DFT results

With r2SCAN, we obtain for SrSe in Fm3̄m, cubic (cell parameters taken from SrTe) a calculated minimum vertical band gap of 2.746 eV. Experiment gives unstrained SrSe (phase not stated) a smallest direct gap of 4.47 eV (2 K, at X). Calculations on ordered Al₀.₅Sc₀.₂₅In₀.₂₅N in P2/m, monoclinic (+0.8% uniaxial deformation along [001]) with SCAN yield a V/N of 10.1 Å3/atom. Calculations on PdSb in F4̄3m, cubic with r2SCAN (remark: doubtful) yield a mean carrier speed at the Fermi energy of 8.428 10⁵ m/s. Calculations on CuGaSeTe in P4/mmm, tetragonal with r2SCAN (remark: without LO-TO splitting) yield a top zone-centre optical mode of 178 1/cm. With PET-OMat-S (machine-learned potential), we obtain for CaB₂CrO₆ in R3̄, rhombohedral (remark: without LO-TO splitting) a top zone-centre optical mode of 1154 1/cm. With rev-vdW-DF2, we obtain for CuFeOTe in P4/nmm, tetragonal (+2.4% equibiaxial strain in (001)) a V/N of 18.6 Å3/atom. With AM05, we obtain for W₃O₈ in Cmmm, orthorhombic (+1.5% equibiaxial strain in (001)) an E(ε) − E(0) of 11.65 meV per atom and an average in-plane stress (tensile positive) of 10.24 GPa. With PBEsol, we obtain for ordered TiSi₀.₅Ge₁.₅ in C222, orthorhombic (+1% equibiaxial strain in (001)) an E(ε) − E(0) of 2.439 meV per atom and an average in-plane stress (tensile positive) of 2.551 GPa.